Relaxed structures from a DFT study of Ni substituting for Cu at the Σ5 (210)[001] symmetric tilt grain boundary in fcc Cu; one Ni atom per 0.14 nm² of boundary, pulled along its normal at 0 K with the lateral lattice held, 30-site bicrystal 3.6 Å across at its narrowest with boundaries 12 Å apart

They can include metastable forms, forms that only their symmetry keeps from distorting, and reference structures, such as a clean host or a free molecule. Many lattices were held, and may come from another functional. Learned potentials proposed many of the starting structures, and made any amorphous part.

A periodic cell (28 Cu and 2 Ni atoms), relaxed in r2SCAN with the lattice held, which leaves a tensile stress of 2.1 GPa along z:
30
Lattice="3.5828 0 0 -1.7914 4.0057 0 0 0 24.735" pbc="T T T"
Cu 0.893 2.37 1.136
Cu 2.685 0.776 1.682
Cu -0.898 3.217 2.573
Cu 0.894 1.58 3.423
Cu 2.686 0.001 4.18
Cu -0.897 2.411 4.996
Cu 0.894 0.809 5.817
Cu 0.895 3.218 6.599
Cu 2.687 1.622 7.417
Cu 0.896 0.007 8.222
Ni 0.896 2.428 8.962
Cu 2.688 0.792 9.792
Cu -0.895 3.22 10.659
Cu 0.896 1.639 11.224
Cu 2.69 0.084 12.36
Cu 0.896 1.639 13.503
Cu -0.897 3.233 14.049
Cu 2.687 0.791 14.94
Cu 0.895 2.428 15.79
Cu 0.894 0.001 16.547
Cu 2.686 1.596 17.363
Cu 0.895 3.198 18.184
Cu 0.893 0.788 18.966
Cu -0.898 2.385 19.784
Cu 0.893 3.999 20.589
Ni 0.892 1.577 21.329
Cu -0.899 3.213 22.159
Cu 2.684 0.785 23.026
Cu 0.892 2.366 23.592
Cu -0.901 3.924 24.728

A periodic cell (28 Cu and 2 Ni atoms), relaxed in r2SCAN with the lattice held, which leaves a tensile stress of 7.4 GPa along z:
30
Lattice="3.5828 0 0 -1.7914 4.0057 0 0 0 25.4771" pbc="T T T"
Cu 0.893 2.318 1.158
Cu 2.685 0.721 1.772
Cu -0.899 3.17 2.659
Cu 0.893 1.554 3.521
Cu 0.893 3.983 4.32
Cu -0.899 2.398 5.15
Cu 0.892 0.809 5.988
Cu 0.892 3.224 6.804
Cu 2.683 1.641 7.639
Cu 0.892 0.038 8.456
Ni 0.892 2.461 9.233
Cu 2.683 0.846 10.073
Cu -0.9 3.28 10.933
Cu 0.891 1.697 11.566
Cu 2.686 0.117 12.728
Cu 0.894 1.682 13.897
Cu -0.898 3.279 14.511
Cu 2.686 0.83 15.398
Cu 0.895 2.446 16.259
Cu 0.894 0.016 17.059
Cu 2.686 1.601 17.888
Cu 0.895 3.191 18.727
Cu 0.895 0.775 19.542
Cu -0.896 2.358 20.378
Cu 0.895 3.961 21.195
Ni 0.895 1.538 21.972
Cu -0.896 3.154 22.812
Cu 2.687 0.719 23.671
Cu 0.896 2.302 24.304
Cu -0.898 3.883 25.467

A periodic cell (28 Cu and 2 Ni atoms), relaxed in r2SCAN with the lattice held, which leaves a tensile stress of 11.6 GPa along z:
30
Lattice="3.5828 0 0 -1.7914 4.0057 0 0 0 26.2191" pbc="T T T"
Cu 0.894 2.31 1.178
Cu 2.685 0.708 1.86
Cu -0.898 3.155 2.749
Cu 0.893 1.552 3.617
Cu 0.894 3.981 4.459
Cu -0.898 2.399 5.304
Cu 0.893 0.815 6.159
Cu 0.893 3.232 7.009
Cu 2.684 1.654 7.86
Cu 0.894 0.056 8.692
Ni 0.893 2.48 9.501
Cu 2.685 0.877 10.348
Cu -0.898 3.312 11.208
Cu 0.893 1.723 11.901
Cu 2.687 0.129 13.096
Cu 0.895 1.701 14.288
Cu -0.896 3.303 14.971
Cu 2.687 0.857 15.859
Cu 0.896 2.46 16.728
Cu 0.895 0.031 17.57
Cu 2.687 1.614 18.414
Cu 0.896 3.199 19.269
Cu 0.896 0.782 20.12
Cu -0.895 2.359 20.97
Cu 0.895 3.958 21.802
Ni 0.895 1.534 22.612
Cu -0.896 3.136 23.457
Cu 2.686 0.702 24.318
Cu 0.896 2.292 25.012
Cu -0.897 3.884 26.208

A periodic cell (28 Cu and 2 Ni atoms), relaxed in r2SCAN with the lattice held, which leaves a tensile stress of 14.8 GPa along z:
30
Lattice="3.5828 0 0 -1.7914 4.0057 0 0 0 26.9612" pbc="T T T"
Cu 0.894 2.31 1.199
Cu 2.685 0.7 1.953
Cu -0.898 3.14 2.844
Cu 0.893 1.547 3.72
Cu 0.893 3.975 4.6
Cu -0.898 2.392 5.462
Cu 0.893 0.81 6.334
Cu 0.892 3.228 7.215
Cu 2.684 1.654 8.083
Cu 0.894 0.058 8.929
Ni 0.894 2.483 9.767
Cu 2.686 0.89 10.617
Cu -0.897 3.32 11.477
Cu 0.894 1.725 12.234
Cu 2.688 0.122 13.464
Cu 0.9 1.709 14.679
Cu -0.89 3.318 15.433
Cu 2.693 0.878 16.324
Cu 0.902 2.47 17.199
Cu 0.902 0.042 18.081
Cu 2.693 1.625 18.942
Cu 0.902 3.207 19.815
Cu 0.902 0.789 20.695
Cu -0.889 2.363 21.564
Cu 0.901 3.959 22.41
Ni 0.901 1.534 23.247
Cu -0.891 3.127 24.097
Cu 2.691 0.697 24.958
Cu 0.901 2.292 25.715
Cu -0.894 3.894 26.942

A periodic cell (28 Cu and 2 Ni atoms), relaxed in r2SCAN with the lattice held, which leaves a tensile stress of 17.2 GPa along z:
30
Lattice="3.5828 0 0 -1.7914 4.0057 0 0 0 27.7032" pbc="T T T"
Cu 0.897 2.323 1.219
Cu 2.687 0.704 2.035
Cu -0.895 3.136 2.937
Cu 0.896 1.548 3.821
Cu 0.896 3.973 4.736
Cu -0.896 2.387 5.617
Cu 0.895 0.803 6.51
Cu 0.895 3.219 7.417
Cu 2.686 1.646 8.306
Cu 0.896 0.05 9.166
Ni 0.897 2.475 10.027
Cu 2.688 0.889 10.88
Cu -0.894 3.311 11.744
Cu 0.897 1.708 12.563
Cu 2.689 0.103 13.84
Cu 0.901 1.691 15.072
Cu -0.889 3.309 15.888
Cu 2.693 0.877 16.79
Cu 0.902 2.465 17.674
Cu 0.902 0.041 18.59
Cu 2.695 1.626 19.47
Cu 0.903 3.21 20.364
Cu 0.904 0.793 21.27
Cu -0.887 2.367 22.16
Cu 0.903 3.963 23.019
Ni 0.904 1.538 23.88
Cu -0.889 3.124 24.733
Cu 2.694 0.701 25.598
Cu 0.903 2.303 26.414
Cu -0.895 3.913 27.679

A periodic cell (28 Cu and 2 Ni atoms), relaxed in r2SCAN with the lattice held, which leaves a tensile stress of 19.0 GPa along z:
30
Lattice="3.5828 0 0 -1.7914 4.0057 0 0 0 28.4453" pbc="T T T"
Cu 0.892 2.342 1.241
Cu 2.683 0.713 2.126
Cu -0.9 3.135 3.036
Cu 0.891 1.549 3.931
Cu 0.891 3.97 4.874
Cu -0.901 2.382 5.773
Cu 0.891 0.795 6.691
Cu 0.891 3.209 7.621
Cu 2.683 1.635 8.528
Cu 0.893 0.037 9.402
Ni 0.894 2.461 10.282
Cu 2.687 0.88 11.137
Cu -0.897 3.294 12.006
Cu 0.895 1.684 12.883
Cu 2.688 0.075 14.199
Cu 0.904 1.668 15.462
Cu -0.886 3.296 16.345
Cu 2.696 0.874 17.256
Cu 0.906 2.461 18.151
Cu 0.906 0.04 19.095
Cu 2.698 1.628 19.994
Cu 0.906 3.214 20.912
Cu 0.906 0.801 21.843
Cu -0.886 2.375 22.75
Cu 0.904 3.972 23.625
Ni 0.903 1.547 24.504
Cu -0.889 3.129 25.36
Cu 2.695 0.714 26.229
Cu 0.902 2.325 27.107
Cu -0.902 3.931 28.417

A periodic cell (28 Cu and 2 Ni atoms), relaxed in r2SCAN with the lattice held, which leaves a tensile stress of 19.7 GPa along z:
30
Lattice="3.5828 0 0 -1.7914 4.0057 0 0 0 28.8163" pbc="T T T"
Cu -0.905 3.933 0.011
Cu 0.883 2.347 1.255
Cu 2.673 0.713 2.172
Cu -0.91 3.128 3.088
Cu 0.881 1.541 3.991
Cu 0.881 3.959 4.947
Cu -0.91 2.369 5.856
Cu 0.882 0.781 6.784
Cu 0.882 3.193 7.726
Cu 2.675 1.619 8.645
Cu 0.886 0.023 9.522
Ni 0.887 2.449 10.41
Cu 2.681 0.87 11.269
Cu -0.903 3.282 12.137
Cu 0.892 1.671 13.043
Cu 2.693 0.076 14.36
Cu 0.906 1.659 15.66
Cu -0.884 3.295 16.584
Cu 2.699 0.881 17.496
Cu 0.908 2.469 18.398
Cu 0.908 0.05 19.353
Cu 2.699 1.639 20.261
Cu 0.907 3.228 21.186
Cu 0.907 0.815 22.127
Cu -0.885 2.39 23.043
Cu 0.904 3.987 23.919
Ni 0.902 1.562 24.807
Cu -0.891 3.14 25.662
Cu 2.693 0.732 26.524
Cu 0.899 2.344 27.446

A periodic cell (28 Cu and 2 Ni atoms), relaxed in PBEsol with the lattice held, which leaves a tensile stress of 2.2 GPa along z:
30
Lattice="3.5692 0 0 -1.7846 3.9905 0 0 0 24.6412" pbc="T T T"
Cu 0.889 2.362 1.123
Cu 2.673 0.775 1.658
Cu -0.897 3.206 2.554
Cu 0.888 1.574 3.4
Cu 2.673 0.001 4.152
Cu -0.896 2.402 4.967
Cu 0.887 0.805 5.784
Cu 0.888 3.206 6.563
Cu 2.673 1.615 7.378
Cu 0.888 0.008 8.182
Ni 0.888 2.42 8.919
Cu 2.673 0.79 9.746
Cu -0.896 3.209 10.617
Cu 0.888 1.635 11.173
Cu 2.676 0.085 12.305
Cu 0.89 1.624 13.444
Cu -0.895 3.211 13.979
Cu 2.675 0.78 14.875
Cu 0.891 2.412 15.72
Cu -0.895 3.985 16.473
Cu 2.675 1.584 17.288
Cu 0.891 3.181 18.105
Cu 0.89 0.781 18.884
Cu -0.894 2.372 19.699
Cu 0.89 3.979 20.502
Ni 0.889 1.566 21.24
Cu -0.895 3.197 22.066
Cu 2.674 0.778 22.938
Cu 0.889 2.352 23.493
Cu -0.898 3.9 24.625

A periodic cell (28 Cu and 2 Ni atoms), relaxed in PBEsol with the lattice held, which leaves a tensile stress of 7.6 GPa along z:
30
Lattice="3.5692 0 0 -1.7846 3.9905 0 0 0 25.3805" pbc="T T T"
Cu 0.882 2.317 1.146
Cu 2.667 0.728 1.748
Cu -0.904 3.166 2.642
Cu 0.881 1.555 3.498
Cu 0.881 3.975 4.293
Cu -0.904 2.395 5.121
Cu 0.88 0.811 5.956
Cu 0.881 3.217 6.769
Cu 2.665 1.639 7.601
Cu 0.88 0.043 8.417
Ni 0.88 2.457 9.19
Cu 2.665 0.847 10.027
Cu -0.905 3.272 10.892
Cu 0.88 1.695 11.515
Cu 2.666 0.124 12.672
Cu 0.881 1.673 13.836
Cu -0.904 3.262 14.439
Cu 2.666 0.823 15.332
Cu 0.881 2.435 16.188
Cu 0.881 0.014 16.983
Cu 2.666 1.594 17.812
Cu 0.882 3.178 18.646
Cu 0.882 0.772 19.459
Cu -0.902 2.35 20.291
Cu 0.882 3.946 21.108
Ni 0.882 1.532 21.881
Cu -0.902 3.142 22.718
Cu 2.667 0.717 23.582
Cu 0.883 2.294 24.205
Cu -0.904 3.864 25.362

A periodic cell (28 Cu and 2 Ni atoms), relaxed in PBEsol with the lattice held, which leaves a tensile stress of 11.9 GPa along z:
30
Lattice="3.5692 0 0 -1.7846 3.9905 0 0 0 26.1197" pbc="T T T"
Cu 0.88 2.299 1.169
Cu 2.665 0.703 1.842
Cu -0.905 3.139 2.735
Cu 0.879 1.541 3.597
Cu 0.88 3.96 4.436
Cu -0.905 2.382 5.279
Cu 0.878 0.803 6.129
Cu 0.879 3.211 6.977
Cu 2.663 1.638 7.824
Cu 0.879 0.046 8.655
Ni 0.878 2.462 9.461
Cu 2.663 0.864 10.303
Cu -0.907 3.288 11.168
Cu 0.877 1.706 11.852
Cu 2.664 0.123 13.042
Cu 0.881 1.689 14.229
Cu -0.903 3.285 14.902
Cu 2.666 0.849 15.795
Cu 0.882 2.447 16.658
Cu 0.882 0.028 17.496
Cu 2.667 1.605 18.339
Cu 0.883 3.184 19.19
Cu 0.883 0.776 20.037
Cu -0.902 2.349 20.885
Cu 0.883 3.941 21.715
Ni 0.883 1.526 22.522
Cu -0.901 3.123 23.363
Cu 2.668 0.699 24.227
Cu 0.884 2.281 24.913
Cu -0.903 3.864 26.102

A periodic cell (28 Cu and 2 Ni atoms), relaxed in PBEsol with the lattice held, which leaves a tensile stress of 15.3 GPa along z:
30
Lattice="3.5692 0 0 -1.7846 3.9905 0 0 0 26.8589" pbc="T T T"
Cu 0.875 2.296 1.185
Cu 2.659 0.694 1.926
Cu -0.911 3.124 2.822
Cu 0.874 1.535 3.694
Cu 0.874 3.952 4.57
Cu -0.912 2.374 5.43
Cu 0.872 0.796 6.3
Cu 0.872 3.203 7.177
Cu 2.657 1.634 8.043
Cu 0.873 0.043 8.887
Ni 0.873 2.458 9.722
Cu 2.658 0.87 10.568
Cu -0.912 3.29 11.434
Cu 0.872 1.701 12.18
Cu 2.664 0.106 13.405
Cu 0.882 1.685 14.615
Cu -0.902 3.288 15.355
Cu 2.668 0.857 16.252
Cu 0.884 2.446 17.123
Cu 0.884 0.03 17.999
Cu 2.669 1.608 18.859
Cu 0.885 3.186 19.729
Cu 0.885 0.778 20.607
Cu -0.899 2.348 21.472
Cu 0.884 3.939 22.316
Ni 0.884 1.524 23.151
Cu -0.9 3.112 23.998
Cu 2.669 0.691 24.863
Cu 0.885 2.28 25.609
Cu -0.906 3.874 26.835

A periodic cell (28 Cu and 2 Ni atoms), relaxed in PBEsol with the lattice held, which leaves a tensile stress of 17.7 GPa along z:
30
Lattice="3.5692 0 0 -1.7846 3.9905 0 0 0 27.5982" pbc="T T T"
Cu 0.879 2.312 1.202
Cu 2.662 0.7 2.011
Cu -0.907 3.12 2.915
Cu 0.877 1.536 3.794
Cu 0.877 3.949 4.704
Cu -0.908 2.369 5.584
Cu 0.876 0.788 6.475
Cu 0.876 3.194 7.378
Cu 2.66 1.625 8.263
Cu 0.877 0.034 9.123
Ni 0.877 2.449 9.981
Cu 2.662 0.867 10.831
Cu -0.907 3.281 11.7
Cu 0.877 1.685 12.506
Cu 2.664 0.084 13.766
Cu 0.884 1.673 15.002
Cu -0.899 3.285 15.809
Cu 2.67 0.865 16.714
Cu 0.886 2.45 17.593
Cu 0.887 0.037 18.504
Cu 2.672 1.618 19.382
Cu 0.887 3.198 20.274
Cu 0.888 0.792 21.177
Cu -0.896 2.361 22.062
Cu 0.888 3.951 22.921
Ni 0.888 1.537 23.779
Cu -0.898 3.118 24.63
Cu 2.671 0.704 25.499
Cu 0.887 2.3 26.304
Cu -0.9 3.901 27.559

A periodic cell (28 Cu and 2 Ni atoms), relaxed in PBEsol with the lattice held, which leaves a tensile stress of 19.6 GPa along z:
30
Lattice="3.5692 0 0 -1.7846 3.9905 0 0 0 28.3374" pbc="T T T"
Cu 0.88 2.339 1.22
Cu 2.664 0.717 2.095
Cu -0.905 3.126 3.009
Cu 0.879 1.542 3.902
Cu 0.878 3.95 4.84
Cu -0.906 2.365 5.74
Cu 0.878 0.78 6.653
Cu 0.877 3.182 7.58
Cu 2.662 1.61 8.485
Cu 0.879 0.018 9.357
Ni 0.879 2.43 10.235
Cu 2.665 0.852 11.088
Cu -0.906 3.257 11.961
Cu 0.88 1.654 12.827
Cu 2.671 0.046 14.129
Cu 0.887 1.639 15.39
Cu -0.897 3.26 16.261
Cu 2.672 0.85 17.175
Cu 0.888 2.434 18.069
Cu 0.888 0.026 19.007
Cu 2.673 1.612 19.905
Cu 0.888 3.196 20.82
Cu 0.888 0.794 21.747
Cu -0.897 2.366 22.652
Cu 0.887 3.958 23.524
Ni 0.886 1.545 24.401
Cu -0.898 3.124 25.256
Cu 2.671 0.719 26.128
Cu 0.887 2.323 26.994
Cu -0.9 3.928 28.288

A periodic cell (28 Cu and 2 Ni atoms), relaxed in PBEsol with the lattice held, which leaves a tensile stress of 21.1 GPa along z:
30
Lattice="3.5692 0 0 -1.7846 3.9905 0 0 0 29.0767" pbc="T T T"
Cu 0.878 2.366 1.25
Cu 2.663 0.733 2.192
Cu -0.907 3.13 3.116
Cu 0.877 1.543 4.024
Cu 0.877 3.946 4.985
Cu -0.908 2.355 5.903
Cu 0.877 0.765 6.837
Cu 0.876 3.162 7.785
Cu 2.661 1.588 8.708
Cu -0.907 3.984 9.592
Ni 0.878 2.405 10.481
Cu 2.663 0.829 11.34
Cu -0.907 3.225 12.213
Cu 0.878 1.616 13.141
Cu 2.663 0.019 14.485
Cu 0.882 1.604 15.785
Cu -0.902 3.237 16.729
Cu 2.668 0.841 17.654
Cu 0.884 2.428 18.562
Cu 0.884 0.024 19.522
Cu 2.669 1.615 20.44
Cu 0.884 3.204 21.375
Cu 0.885 0.808 22.322
Cu -0.9 2.382 23.245
Cu 0.884 3.977 24.129
Ni 0.884 1.565 25.018
Cu -0.902 3.141 25.877
Cu 2.669 0.746 26.749
Cu 0.883 2.355 27.68
Cu -0.905 3.95 29.038

A periodic cell (28 Cu and 2 Ni atoms), relaxed in PBEsol with the lattice held, which leaves a tensile stress of 21.4 GPa along z:
30
Lattice="3.5692 0 0 -1.7846 3.9905 0 0 0 29.2615" pbc="T T T"
Cu 0.886 2.382 1.261
Cu 2.67 0.747 2.226
Cu -0.9 3.14 3.151
Cu 0.884 1.552 4.063
Cu 0.883 3.955 5.026
Cu -0.902 2.364 5.948
Cu 0.883 0.773 6.888
Cu 0.882 3.168 7.84
Cu 2.667 1.594 8.768
Cu -0.902 3.989 9.653
Ni 0.883 2.411 10.546
Cu 2.669 0.834 11.405
Cu -0.901 3.228 12.277
Cu 0.885 1.618 13.221
Cu 2.666 0.021 14.592
Cu 0.89 1.604 15.889
Cu -0.895 3.239 16.845
Cu 2.675 0.844 17.772
Cu 0.892 2.432 18.684
Cu 0.892 0.029 19.648
Cu 2.677 1.62 20.57
Cu 0.893 3.211 21.51
Cu 0.893 0.815 22.461
Cu -0.891 2.39 23.39
Cu 0.893 3.985 24.276
Ni 0.892 1.573 25.168
Cu -0.893 3.15 26.027
Cu 2.678 0.757 26.9
Cu 0.891 2.368 27.848
Cu -0.907 3.961 29.214

A periodic cell (28 Cu and 2 Ni atoms), relaxed in RPBE with the lattice held, which leaves a tensile stress of 1.7 GPa along z:
30
Lattice="3.6801 0 0 -1.84 4.1144 0 0 0 25.4065" pbc="T T T"
Cu 0.915 2.447 1.166
Cu 2.756 0.808 1.725
Cu -0.925 3.314 2.641
Cu 0.915 1.633 3.512
Cu 2.756 0.01 4.292
Cu -0.925 2.487 5.129
Cu 0.915 0.841 5.969
Cu 0.916 3.314 6.777
Cu 2.756 1.676 7.615
Cu 0.917 0.016 8.439
Ni 0.917 2.502 9.2
Cu 2.758 0.823 10.049
Cu -0.922 3.315 10.934
Cu 0.918 1.69 11.521
Cu 2.761 0.084 12.69
Cu 0.919 1.658 13.869
Cu -0.921 3.297 14.427
Cu 2.76 0.791 15.345
Cu 0.919 2.473 16.215
Cu -0.922 4.095 16.996
Cu 2.758 1.619 17.832
Cu 0.919 3.265 18.673
Cu 0.917 0.792 19.481
Cu -0.923 2.43 20.319
Cu 0.917 4.09 21.142
Ni 0.916 1.604 21.903
Cu -0.924 3.284 22.752
Cu 2.756 0.792 23.637
Cu 0.916 2.417 24.224
Cu -0.927 4.022 25.394

A periodic cell (28 Cu and 2 Ni atoms), relaxed in RPBE with the lattice held, which leaves a tensile stress of 5.7 GPa along z:
30
Lattice="3.6801 0 0 -1.84 4.1144 0 0 0 26.1687" pbc="T T T"
Cu 0.915 2.398 1.187
Cu 2.755 0.755 1.82
Cu -0.925 3.268 2.731
Cu 0.915 1.607 3.611
Cu 0.916 4.101 4.437
Cu -0.925 2.473 5.287
Cu 0.914 0.839 6.144
Cu 0.914 3.318 6.988
Cu 2.754 1.693 7.843
Cu 0.914 0.043 8.679
Ni 0.915 2.531 9.478
Cu 2.754 0.872 10.335
Cu -0.926 3.368 11.213
Cu 0.914 1.74 11.869
Cu 2.757 0.115 13.068
Cu 0.916 1.704 14.272
Cu -0.924 3.347 14.905
Cu 2.758 0.834 15.815
Cu 0.918 2.495 16.696
Cu 0.917 0.001 17.521
Cu 2.758 1.63 18.371
Cu 0.919 3.264 19.229
Cu 0.918 0.786 20.073
Cu -0.922 2.411 20.928
Cu 0.918 4.061 21.764
Ni 0.917 1.572 22.563
Cu -0.923 3.232 23.42
Cu 2.758 0.735 24.299
Cu 0.918 2.363 24.954
Cu -0.925 3.988 26.153

A periodic cell (28 Cu and 2 Ni atoms), relaxed in RPBE with the lattice held, which leaves a tensile stress of 8.9 GPa along z:
30
Lattice="3.6801 0 0 -1.84 4.1144 0 0 0 26.9309" pbc="T T T"
Cu 0.918 2.373 1.204
Cu 2.757 0.724 1.911
Cu -0.924 3.233 2.821
Cu 0.916 1.587 3.708
Cu 0.916 4.079 4.579
Cu -0.924 2.452 5.443
Cu 0.915 0.822 6.318
Cu 0.916 3.302 7.197
Cu 2.755 1.683 8.068
Cu 0.916 0.038 8.918
Ni 0.914 2.526 9.751
Cu 2.755 0.881 10.612
Cu -0.925 3.376 11.49
Cu 0.914 1.743 12.209
Cu 2.757 0.107 13.443
Cu 0.919 1.72 14.67
Cu -0.921 3.369 15.377
Cu 2.76 0.859 16.287
Cu 0.921 2.506 17.174
Cu 0.92 0.013 18.043
Cu 2.761 1.641 18.909
Cu 0.921 3.27 19.784
Cu 0.921 0.79 20.663
Cu -0.919 2.41 21.534
Cu 0.921 4.054 22.384
Ni 0.921 1.567 23.216
Cu -0.919 3.211 24.077
Cu 2.762 0.716 24.955
Cu 0.922 2.349 25.674
Cu -0.921 3.984 26.909

A periodic cell (28 Cu and 2 Ni atoms), relaxed in RPBE with the lattice held, which leaves a tensile stress of 11.3 GPa along z:
30
Lattice="3.6801 0 0 -1.84 4.1144 0 0 0 27.6931" pbc="T T T"
Cu 0.916 2.376 1.228
Cu 2.756 0.718 2.006
Cu -0.925 3.22 2.92
Cu 0.915 1.583 3.815
Cu 0.916 4.072 4.725
Cu -0.925 2.441 5.607
Cu 0.914 0.813 6.503
Cu 0.915 3.292 7.412
Cu 2.754 1.675 8.303
Cu 0.915 0.031 9.165
Ni 0.915 2.521 10.025
Cu 2.755 0.884 10.891
Cu -0.925 3.373 11.769
Cu 0.914 1.732 12.553
Cu 2.756 0.09 13.828
Cu 0.916 1.717 15.075
Cu -0.924 3.375 15.85
Cu 2.756 0.872 16.766
Cu 0.917 2.511 17.661
Cu 0.916 0.021 18.57
Cu 2.757 1.65 19.451
Cu 0.917 3.279 20.348
Cu 0.918 0.8 21.257
Cu -0.922 2.419 22.147
Cu 0.917 4.062 23.011
Ni 0.917 1.573 23.87
Cu -0.924 3.209 24.735
Cu 2.757 0.719 25.614
Cu 0.918 2.361 26.398
Cu -0.923 3.999 27.668

A periodic cell (28 Cu and 2 Ni atoms), relaxed in RPBE with the lattice held, which leaves a tensile stress of 13.1 GPa along z:
30
Lattice="3.6801 0 0 -1.84 4.1144 0 0 0 28.4553" pbc="T T T"
Cu 0.91 2.398 1.245
Cu 2.748 0.731 2.094
Cu -0.932 3.223 3.018
Cu 0.907 1.589 3.92
Cu 0.907 4.076 4.864
Cu -0.933 2.443 5.765
Cu 0.907 0.813 6.685
Cu 0.907 3.289 7.619
Cu 2.747 1.673 8.531
Cu 0.908 0.028 9.408
Ni 0.908 2.518 10.29
Cu 2.748 0.889 11.158
Cu -0.931 3.369 12.041
Cu 0.909 1.722 12.887
Cu 2.755 0.069 14.199
Cu 0.917 1.705 15.475
Cu -0.922 3.373 16.321
Cu 2.758 0.88 17.246
Cu 0.919 2.514 18.149
Cu 0.919 0.027 19.092
Cu 2.759 1.66 19.995
Cu 0.919 3.291 20.912
Cu 0.92 0.815 21.848
Cu -0.92 2.432 22.758
Cu 0.918 4.075 23.635
Ni 0.918 1.586 24.517
Cu -0.922 3.216 25.386
Cu 2.758 0.733 26.268
Cu 0.918 2.381 27.112
Cu -0.925 4.034 28.415

A periodic cell (28 Cu and 2 Ni atoms), relaxed in RPBE with the lattice held, which leaves a tensile stress of 14.5 GPa along z:
30
Lattice="3.6801 0 0 -1.84 4.1144 0 0 0 29.2175" pbc="T T T"
Cu 0.906 2.42 1.267
Cu 2.744 0.742 2.195
Cu -0.936 3.22 3.125
Cu 0.903 1.588 4.04
Cu 0.904 4.07 5.011
Cu -0.937 2.433 5.934
Cu 0.903 0.798 6.874
Cu 0.903 3.271 7.831
Cu 2.743 1.653 8.764
Cu 0.904 0.007 9.654
Ni 0.905 2.497 10.553
Cu 2.745 0.872 11.425
Cu -0.935 3.347 12.306
Cu 0.905 1.693 13.219
Cu 2.749 0.04 14.583
Cu 0.912 1.68 15.882
Cu -0.926 3.358 16.801
Cu 2.753 0.877 17.732
Cu 0.914 2.511 18.65
Cu 0.914 0.029 19.62
Cu 2.754 1.666 20.542
Cu 0.914 3.301 21.483
Cu 0.915 0.827 22.44
Cu -0.925 2.445 23.373
Cu 0.914 4.091 24.263
Ni 0.913 1.602 25.161
Cu -0.928 3.227 26.034
Cu 2.753 0.751 26.918
Cu 0.913 2.403 27.822
Cu -0.923 4.059 29.142

A periodic cell (28 Cu and 2 Ni atoms), relaxed in RPBE with the lattice held, which leaves a tensile stress of 15.1 GPa along z:
30
Lattice="3.6801 0 0 -1.84 4.1144 0 0 0 29.5986" pbc="T T T"
Cu 0.904 2.432 1.287
Cu 2.743 0.747 2.252
Cu -0.937 3.219 3.186
Cu 0.901 1.585 4.108
Cu 0.9 4.064 5.089
Cu -0.94 2.427 6.023
Cu 0.9 0.788 6.971
Cu 0.899 3.259 7.941
Cu 2.739 1.64 8.879
Cu -0.941 4.108 9.776
Ni 0.901 2.482 10.681
Cu 2.741 0.858 11.554
Cu -0.939 3.328 12.435
Cu 0.901 1.673 13.382
Cu 2.738 0.024 14.787
Cu 0.905 1.662 16.092
Cu -0.933 3.344 17.044
Cu 2.748 0.869 17.981
Cu 0.908 2.504 18.907
Cu 0.909 0.024 19.887
Cu 2.75 1.662 20.819
Cu 0.91 3.3 21.768
Cu 0.911 0.829 22.735
Cu -0.929 2.448 23.679
Cu 0.91 4.094 24.574
Ni 0.909 1.604 25.479
Cu -0.931 3.229 26.353
Cu 2.749 0.758 27.236
Cu 0.909 2.413 28.175
Cu -0.925 4.056 29.53
